- CN₃Ti₂Zr₂ [R3m, #160], [0001] axis strained uniaxially by -1.2%: r2SCAN meta-GGA avg. transverse strain εT 0.316 %
- Ga2Al4N3As3 [P3m1], +1.6% uniaxial strain along [1-100]: GGA-PBEsol avg. transverse strain εT -0.461 %
- Al₂Cu₂Pd₂TiZr [P4̄m2, #115], [001] axis strained uniaxially by +0.75%: r2SCAN meta-GGA avg. transverse strain εT -0.308 %
- Z phase (CrNNb), [110] axis strained uniaxially by +1%: r2SCAN meta-GGA avg. transverse strain εT -0.186 %
- S₂Se₄W₃ [P3m1, #156], [112̄0] axis strained uniaxially by +1.5%: HSE06+D3 avg. transverse strain εT -0.249 %
- hexagonal CW, [11̄00] axis strained uniaxially by +2.4%: r2SCAN meta-GGA avg. transverse strain εT -0.483 %
- RhRu [P3̄m1, #164], [112̄0] axis strained uniaxially by +2%: r2SCAN meta-GGA avg. transverse strain εT -0.510 %
- Co₆CuTa [P4/mmm, #123], [001] axis strained uniaxially by +1%: GGA-PBEsol avg. transverse strain εT -0.371 %
- AsGa₃InSb₃ [R3m, #160], [112̄0] axis strained uniaxially by -1%: r2SCAN meta-GGA avg. transverse strain εT 0.232 %
- BaC₆Ta₄ [P4/mmm, #123], [110] axis strained uniaxially by +1%: r2SCAN meta-GGA avg. transverse strain εT -0.427 %
- PtRhW₆ [P4/mmm, #123], [001] axis strained uniaxially by +1%: r2SCAN meta-GGA avg. transverse strain εT -0.405 %
- Hf₂S [P6₃/mmc, #194], [11̄00] axis strained uniaxially by -1.6%: r2SCAN meta-GGA avg. transverse strain εT 0.443 %
- F₉GaSc₂ [P3̄m1, #164], [0001] axis strained uniaxially by -2.4%: HSE06 hybrid DFT avg. transverse strain εT 0.957 %
- Cd₄CuPd₅ [P4/mmm, #123], [110] axis strained uniaxially by +4.5%: r2SCAN meta-GGA avg. transverse strain εT -1.584 %
- chalcopyrite CuInTe₂, [001] axis strained uniaxially by -0.75%: HSE06 hybrid DFT avg. transverse strain εT 0.281 %
- AlNTi₂ [P6₃/mmc, #194], [0001] axis strained uniaxially by +1.6%: r2SCAN meta-GGA avg. transverse strain εT -0.347 %
- ordered Cd₀.₅Zn₀.₅O [P3m1, #156], [11̄00] axis strained uniaxially by +0.5%: r2SCAN meta-GGA avg. transverse strain εT -0.182 %
- SnTi₂ [P6₃/mmc, #194], [112̄0] axis strained uniaxially by -1.5%: r2SCAN meta-GGA avg. transverse strain εT 0.436 %
- SiTa₂ [I4/mcm, #140], [110] axis strained uniaxially by +0.8%: r2SCAN meta-GGA avg. transverse strain εT -0.207 %
- O₄Te₃U₄ [I4/mmm, #139], [001] axis strained uniaxially by +3%: GGA-PBEsol avg. transverse strain εT -0.780 %
- zircon LuO₄V, [110] axis strained uniaxially by -0.5%: r2SCAN meta-GGA avg. transverse strain εT 0.206 %
- Al₅GaP₆ [P31m, #157], [112̄0] axis strained uniaxially by +1%: GGA-PBEsol avg. transverse strain εT -0.253 %
- Mo₂S₇Ta₂Te [P3m1, #156], [11̄00] axis strained uniaxially by -1%: r2SCAN+D3(BJ) avg. transverse strain εT 0.207 %
- hexagonal Al₄C₄Si, [0001] axis strained uniaxially by +1%: HSE06 hybrid DFT avg. transverse strain εT -0.102 %
- 6R-S₂Ta, [11̄00] axis strained uniaxially by -2.4%: r2SCAN+D3(BJ) avg. transverse strain εT 0.509 %
- stannite Cu₂S₄SnZn, [110] axis strained uniaxially by +1.5%: HSE06 hybrid DFT avg. transverse strain εT -0.403 %
- CGa₂Mo₂ [P6₃/mmc, #194], [0001] axis strained uniaxially by -1.6%: r2SCAN meta-GGA avg. transverse strain εT 0.540 %
- Ge₆Se₅Te [C2/m, #12], [100] axis strained uniaxially by +3%: r2SCAN meta-GGA (remark: doubtful: the cells may differ in a second way, such as a distortion that only some of them made, so their differences needn't come from the stated change) avg. transverse strain εT -1.152 %
- PtS₆Se₂Zr₃ [R3̄m, #166], [0001] axis strained uniaxially by +0.8%: HSE06 hybrid DFT avg. transverse strain εT -0.158 %
- 1T-PdSe₂ [P3̄m1, #164], [11̄00] axis strained uniaxially by -1%: r2SCAN meta-GGA avg. transverse strain εT 0.447 %
- ordered BaZn₃.₅Cd₀.₅ [P4̄m2, #115], [110] axis strained uniaxially by -2%: r2SCAN meta-GGA avg. transverse strain εT 0.951 %
- GaPd₅Zr [P4/mmm, #123], [001] axis strained uniaxially by +2%: r2SCAN meta-GGA avg. transverse strain εT -0.732 %